DFT results

Formula	Space group	Theory	Result
TaGeSi	I4mm, tetragonal	TPSS	density of states within about 0.2 eV of the Fermi level 0.271 states/eV per atom; mean Fermi velocity 7.812 10⁵ m/s
SnAgCuBaS3Se	P1, triclinic	PET-MAD-S 1.6 (machine-learned potential)	formation energy -0.94 eV/atom
InRhRuHf	F-43m, cubic	PBEsol+DMFT	largest lasting moment of a d shell in the paramagnet 0.000 μB; largest instantaneous moment of a d shell 1.436 μB; mass enhancement of the quasiparticles 1.109
9R-BaRuO3	R-3m	r2SCAN	computed band gap 0.00 eV